Compound & System & Method & Remark & Harmonic wavenumber [cm-1] & Harmonic wavenumber with D in place of H [cm-1] \\
\hline
α-cristobalite SiO2(101) slab bearing 4.9 single silanols (≡Si-OH) per square nanometer of surface & band of the Si-O stretch of O bonded to Si and Sn (mixed with the Sn-O stretch of O bonded to Si and Sn; one mode per cell) at the reacting site after the step Sn-O-H* + HfCl4 → Sn-O-HfCl3* + HCl (earlier: SnCl4 binds at O-H and loses Cl as HCl, then H2O replaces the grafted group's Cl with OH, releasing HCl (three times)), 1.6 nm² supercell & r²SCAN+rVV10 & such values missed their lab check in r2SCAN+rVV10; the product may have lower forms & 1028 & 1029 \\